Computed values

Compound, Space group, System, Functional, Computed bandgap energy [eV]
MnAgAl2, P4/mmm, -, LDA, 0.00
(10-11)-oriented Al2 La1 Y4 surface, "R-3m, no. 166", 13.5 Å thick film, HSE06, 0.00